Compound & Space group & Case & Theory & Remark & Result \\
\hline
SnAsSe$_4$ & C2/m & - & r2SCAN+rVV10 & - & interlayer d-spacing of the bulk 6.14 Å; minimum interatomic separation between neighbouring layers 3.64 Å \\
FeAsS & P21/c & (100) surface, ending in As over Fe, from the bulk band edges & r2SCAN & - & conduction band minimum below the vacuum level 4.35 eV \\
W$_2$SeS$_3$ & Pm & selenium antisite on the tungsten site, Wyckoff position 1a at (0, 0, 0), chemical potentials most favourable to the defect & r2SCAN+rVV10 with HSE06 band edges & - & defect formation energy at the valence band maximum (q = +2) 4.85 eV; defect formation energy at the valence band maximum (q = +1) 3.92 eV; defect formation energy at the valence band maximum (q = 0) 3.87 eV; defect formation energy at the valence band maximum (q = -1) 4.64 eV; defect formation energy at the valence band maximum (q = -2) 5.94 eV; defect formation energy at the valence band maximum (q = -3) 8.14 eV \\
chalcopyrite GaInAs$_2$ & - & arsenic antisite on the indium site & r2SCAN+rVV10 with HSE06 band edges & - & transition level ε(+2/+1) measured from the VBM 0.16 eV; transition level ε(+2/+1) measured down from the CBM 0.70 eV; transition level ε(+1/0) measured from the VBM 0.55 eV; transition level ε(+1/0) measured down from the CBM 0.31 eV \\
(1 0 0) Zn$_5$ScCa$_4$ surface & P4/mmm & terminated by 2 Zn (out of 5 Zn), with Ca$_4$Sc beneath & r2SCAN & - & work function Φ 3.69 eV \\
(0 1 1) Pd$_5$Sc$_6$Ge surface & Immm & Pd-terminated, with Sc, Pd, Sc, Pd, Sc, Pd, Sc and Pd beneath & r2SCAN & - & work function Φ 3.59 eV \\
IrFe$_3$U$_2$P$_4$ & P$\bar{4}$m2 & - & r2SCAN & - & mean atomic volume 14.3 Å³/atom \\
TmPdGa2 & Cmcm & (110) surface, ending in 2 Ga over Pd & r2SCAN & - & shift of the outer Ga atoms toward the vacuum, relative to the slab midplane -0.14 Å \\
tricalcium aluminate & I4/mmm & calcium self-interstitial & HSE06 & further charges may be stable & transition level ε(+2/+1) measured from the VBM 3.35 eV; transition level ε(+2/+1) measured down from the CBM 0.85 eV; transition level ε(+1/0) measured from the VBM 3.69 eV; transition level ε(+1/0) measured down from the CBM 0.52 eV \\
jeremejevite (Al$_6$B$_5$O$_{15}$F$_3$) & - & (0001) surface plane, BO$_3$-terminated, with 3 Al beneath & r2SCAN & - & shift of the outer O atoms toward the vacuum, relative to the slab midplane 0.70 Å; shift of the outer B atoms toward the vacuum, relative to the slab midplane 0.70 Å \\
Be$_3$SrO$_4$ & P$\bar{6}$2c & carbon-on-oxygen substitution, 2d (2/3, 1/3, z) with z = 0.25, growth limit where the defect's ΔH$_f$ is lowest & r2SCAN with HSE06 band edges & further charges may be stable & defect formation energy at the valence band maximum (q = +4) -3.26 eV; defect formation energy at the valence band maximum (q = +3) -2.27 eV; defect formation energy at the valence band maximum (q = +2) -0.62 eV; defect formation energy at the valence band maximum (q = +1) 1.27 eV; defect formation energy at the valence band maximum (q = 0) 3.40 eV; defect formation energy at the valence band maximum (q = -1) 7.33 eV \\
BiMnS2Cl & Pnma & (001) surface, ending in Bi over SCl, from the bulk band edges & HSE06 & - & ionization energy 5.25 eV \\
Sr$_3$P$_6$O$_6$N$_8$ & P$\bar{3}$ & sulfur-on-nitrogen substitution, Wyckoff site 6g, x = 0.03, y = 0.33, z = 0.39 & r2SCAN with HSE06 band edges & further charges may be stable & transition level ε(+1/-1) measured from the VBM 3.68 eV; transition level ε(+1/-1) measured down from the CBM 2.33 eV; transition level ε(-1/-2) measured from the VBM 4.01 eV; transition level ε(-1/-2) measured down from the CBM 2.00 eV; transition level ε(-2/-3) measured from the VBM 5.06 eV; transition level ε(-2/-3) measured down from the CBM 0.95 eV \\
(1 0 0) SnPtZr surface & F$\bar{4}$3m & Pt-terminated, with ZrSn beneath, from the bulk band edges & r2SCAN & - & ionization energy 5.00 eV \\
monoclinic hafnium oxide & P2$_1$/c & tin-on-hafnium substitution complexed with a barium-on-hafnium substitution & PBE0 & - & binding energy of the complex (isolated defects minus complex) for Ba$_{Hf}^{-1}$ + Sn$_{Hf}^{0}$ ⇌ (Ba$_{Hf}$-Sn$_{Hf}$)$^{-1}$ 0.56 eV; binding energy of the complex (isolated defects minus complex) for Ba$_{Hf}^{-2}$ + Sn$_{Hf}^{0}$ ⇌ (Ba$_{Hf}$-Sn$_{Hf}$)$^{-2}$ 0.35 eV \\
(1 0 0) Al$_3$CoMn$_2$ surface & P4/mmm & terminated by half a layer of Al, with Mn$_2$Co beneath & r2SCAN & - & Co magnetic moment (topmost sites, within atomic spheres) 1.09 μ_B \\
MnPd5 & P-62m & (10-11) surface, ending in half a plane of Mn over Pd & r2SCAN & - & Mn magnetic moment (topmost sites, within atomic spheres) 4.26 μ_B \\
Cu2Al2TeSe3 & C2 & (110) surface, ending in Se over Al, from the bulk band edges & r2SCAN & - & ionization energy 5.20 eV \\
As$_2$SeS$_2$ & P2$_1$/c & germanium-on-arsenic substitution, Wyckoff site 4e at 0.29, 0.67, 0.98, growth conditions giving the lowest defect formation energy & r2SCAN+rVV10 with HSE06 band edges & - & defect formation enthalpy with the Fermi energy at midgap 0.91 eV \\
(0 0 1) copper(I) vanadate surface & I$\bar{4}$2m & terminated by half a layer of Cu, with 2 O beneath, from the bulk band edges & HSE06 & - & conduction band minimum below the vacuum level 3.20 eV \\
wurtzite-stannite Cu2HgGeS4 & Pmn21 & interstitial H, in the growth that favours it most & r2SCAN with HSE06 band edges & - & defect formation energy at the valence band maximum (q = +1) 0.96 eV; defect formation energy at the valence band maximum (q = -1) 2.97 eV \\
KGeH3 & P21/m & - & r2SCAN with HSE06 band edges & - & depth of the n-type pinning level below E$_C$ 0.16 eV \\
Cu2BeSiTe4 & I-42m & Be on Si's site, in the growth that favours it most & r2SCAN+rVV10 with HSE06 band edges & further charges may be stable & defect formation energy at the valence band maximum (q = -1) 1.10 eV; defect formation energy at the valence band maximum (q = -2) 1.24 eV \\
monoclinic gallium oxide & - & magnesium-on-gallium substitution complexed with a magnesium-on-gallium substitution & PBE0 & - & transition level ε(+1/0) measured from the VBM 0.87 eV; transition level ε(0/-1) measured from the VBM 1.26 eV; transition level ε(-1/-2) measured from the VBM 1.53 eV \\
SrZr$_4$As$_6$O$_{24}$ & R$\bar{3}$ & silicon-on-arsenic substitution, at the chemical potential limit most favorable to the defect & r2SCAN with HSE06 band edges & further charges may be stable & defect formation energy at the valence band maximum (q = 0) 2.42 eV; defect formation energy at the valence band maximum (q = -1) 3.88 eV \\
(0 1 1) Ga$_2$GeO$_5$ surface & Pnnm & O-terminated, with GaO$_2$ beneath & r2SCAN & - & surface energy γ 1.28 J/m^2 \\
BaSrTi2O6 & I4mm & Ti vacancy, in the growth that favours it most & r2SCAN with HSE06 band edges & By its imaginary polar vibration the perfect crystal would distort at 0 K, and these numbers are for the undistorted form & defect formation energy at the valence band maximum (q = +2) 3.38 eV; defect formation energy at the valence band maximum (q = +1) 3.98 eV; defect formation energy at the valence band maximum (q = 0) 4.94 eV; defect formation energy at the valence band maximum (q = -1) 6.10 eV; defect formation energy at the valence band maximum (q = -2) 7.93 eV; defect formation energy at the valence band maximum (q = -4) 9.16 eV \\
stannite copper magnesium tin sulfide & - & hydrogen interstitial, at the chemical potential limit most favorable to the defect & r2SCAN with HSE06 band edges & - & defect formation enthalpy with the Fermi energy at midgap 1.51 eV \\
Zn$_3$Ce & Pnma & dilute limit of As doping & r2SCAN & it replaces Zn; with a chemical potential of -0.3 eV for the replaced atom & ΔH$_{sol}$ (elemental solute reference) -1.89 eV \\
W$_2$Sr$_3$O$_9$ & C2/c & carbon-on-oxygen substitution, 8f site at (0.24, 0.43, 0.26) & r2SCAN with HSE06 band edges & - & PL band width W(300 K) for hole capture by the +1 state 0.74 eV \\
chalcopyrite SnMgSb$_2$ & - & magnesium-site vacancy, at the chemical potential limit most favorable to the defect & r2SCAN+rVV10 with HSE06 band edges & - & defect formation energy at the valence band maximum (q = +2) 1.92 eV; defect formation energy at the valence band maximum (q = +1) 1.70 eV; defect formation energy at the valence band maximum (q = 0) 1.66 eV; defect formation energy at the valence band maximum (q = -2) 2.34 eV \\
zincblende indium phosphide & - & indium-vacancy-assisted migration of indium-site magnesium, q = -4 & RPA+ on HSE06's orbitals & The guest and the vacancy have formal charges of one sign, so they may repel, and be kept together only by the definition; In r2SCAN a form with the empty site further from the guest, or the host further rearranged, lies up to 0.2 eV below the lowest compact form; this method missed its lab check & migration energy for three-dimensional diffusion 1.65 eV \\